Calculated properties

Crystal  Symmetry  Functional  Elastic stiffness constant C11 [GPa]  Elastic stiffness constant C12 [GPa]  Elastic stiffness constant C44 [GPa]
ordered InAs₀.₂₅P₀.₇₅  P4̄3m, no. 215  r²SCAN+rVV10  95.6  54.0  43.6